When a neutral S-on-Mo antisite (S_Mo) (next to 6 S) in Mo3Re2S7Te3 [Cm, no. 8] (relative to the pure elements, supercell of 30 atoms) is calculated with r²SCAN+rVV10, the formation energy is 5.8 eV.
When a neutral vacant O site (Va_O) (1-fold site) in PbTiO3 (PTO) [P21/m, no. 11] (relative to the pure elements, supercell of 30 atoms) is calculated with HSE06, the formation energy is 4.8 eV.
We ran LDA on a neutral Ni-on-Cu antisite (Ni_Cu) in Ru2NiCuAl2 [P4mm, no. 99] (relative to the pure elements, supercell of 24 atoms) (remark: doubtful: it includes the strain energy of another functional's geometry) and found that its formation energy is -0.1 eV.
When a neutral Se-on-S antisite (Se_S) (site 2 of 3) in WMoS3Se [Cm, no. 8] (relative to the pure elements, supercell of 36 atoms) is calculated with SevenNet-0 (machine-learned potential) (remark: doubtful: it includes the strain energy of another functional's geometry), the formation energy is 0.4 eV.
When a neutral vacant Sn site (Va_Sn) (site 1 of 2) in Pd12AuSn3 [P4/mmm, no. 123] (relative to the pure elements, supercell of 32 atoms) is calculated with MACE-MPA-0 (machine-learned potential), the formation energy is 3.4 eV.
We ran optPBE-vdW on a neutral N interstitial (N_i) in CaLa2Zn [P4/mmm, no. 123] (relative to the pure elements, supercell of 32 atoms) (remark: doubtful: it includes the strain energy of another functional's geometry) and found that its formation energy is -2.7 eV.
When a neutral vacant Zr site (Va_Zr) (site 1 of 3) in HfZr3Sb2P2 [P3m1, no. 156] (relative to the pure elements, supercell of 32 atoms) is calculated with rev-vdW-DF2 (remark: doubtful: it includes the strain energy of another functional's geometry), the formation energy is 3.7 eV.
When a neutral vacant Y site (Va_Y) in YCo3Cu2 [P6/mmm, no. 191] (relative to the pure elements, supercell of 36 atoms) is calculated with BEEF-vdW (remark: doubtful: it includes the strain energy of another functional's geometry), the formation energy is 3.7 eV.
We ran OFR2 on a neutral In-on-Sc antisite (In_Sc) (site 3 of 3) in Sc3InGa2N6 [Amm2, no. 38] (relative to the pure elements, supercell of 24 atoms) (remark: doubtful: it includes the strain energy of another functional's geometry) and found that its formation energy is 4.3 eV.
When a neutral vacant Ca site (Va_Ca) in CaInN [P4/nmm, no. 129] (relative to the pure elements, supercell of 24 atoms) is calculated with SevenNet-l3i5 (machine-learned potential), the formation energy is 4.7 eV.
When a neutral vacant Ba site (Va_Ba) in BaSrRhGe [R3m, no. 160] (relative to the pure elements, supercell of 28 atoms) is calculated with r2SCAN, the formation energy is 2.0 eV.
When a neutral Hf-on-Pt antisite in HfTiPtS6 [P3m1] (36-atom cell, from the pure elements) is calculated with r²SCAN-L (remark: doubtful: it includes the strain energy of another functional's geometry), the formation energy is -3.3 eV.
When a neutral vacant Pd site (Va_Pd) (site 3 of 4) in TiMoPd6 [Pmm2, no. 25] (relative to the pure elements, supercell of 32 atoms) is calculated with r²SCAN+SOC (remark: doubtful: it includes the strain energy of another functional's geometry), the formation energy is 1.9 eV.
When a neutral vacant Tl site (Va_Tl) (next to 4 Br, 2 I and 1 Tl) in ordered TlBr0.6I0.4 [C2/m, no. 12] (relative to the pure elements, supercell of 30 atoms) is calculated with r2SCAN, the formation energy is 2.1 eV.
We ran HSE06 on a neutral P vacancy in KNa2PO3S [Cm] (32-atom cell, from the pure elements) (remark: doubtful: two programs disagree under PBEsol) and found that its formation energy is 6.8 eV.
We ran MS-B86bl on a neutral vacant Sn site (Va_Sn) (site 2 of 3) in ordered Sn0.5Ge0.5 [P21, no. 4] (24-atom supercell, Sn-rich conditions) (remark: doubtful: it includes the strain energy of another functional's geometry) and found that its formation energy is 1.6 eV.
We ran PBEsol on a neutral vacant Ru site (Va_Ru) in La2RuFeSi4 [Amm2, no. 38] (relative to the pure elements, supercell of 32 atoms) and found that its formation energy is 2.0 eV.
We ran PBEsol on a neutral vacant Se site (Va_Se) (site 5 of 6) in Cd5ZnSe6 [P3m1, no. 156] (relative to the pure elements, supercell of 36 atoms) and found that its formation energy is 2.7 eV.
When a neutral Sr vacancy (site 2 of 3) in Sr7Au3 [P63mc] (40-atom cell, Sr-rich) is calculated with r²SCAN+SOC (remark: doubtful: it includes the strain energy of another functional's geometry), the formation energy is 1.7 eV.
When a neutral Hg-on-S antisite (next to 4 Zn) in HgZn4S5 [I-4] (30-atom cell, from the pure elements) is calculated with r²SCAN+D4, the formation energy is 5.2 eV.
We ran HSE06 on a neutral vacant O site (Va_O) in AgCuO2 [P63/mmc, no. 194] (relative to the pure elements, supercell of 32 atoms) (remark: doubtful: it includes the strain energy of another functional's geometry) and found that its formation energy is 1.1 eV.
We ran LDA+SOC on a neutral vacant La site (Va_La) (next to 2 Po and 4 Te) in La4PoTe3 [Pm-3m, no. 221] (relative to the pure elements, supercell of 32 atoms) (remark: doubtful: it includes the strain energy of another functional's geometry) and found that its formation energy is 1.7 eV.
We ran HSE06 on a neutral vacant Ga site (Va_Ga) (site 1 of 3) in Y2RuNi3Ga4 [P-4m2, no. 115] (relative to the pure elements, supercell of 30 atoms) (remark: doubtful: it includes the strain energy of another functional's geometry) and found that its formation energy is 1.8 eV.
When a neutral Cu self-interstitial (Cu_i) in PdAu3Cu2In3 [P-62m, no. 189] (relative to the pure elements, supercell of 27 atoms) is calculated with WC (remark: doubtful: it includes the strain energy of another functional's geometry), the formation energy is 0.3 eV.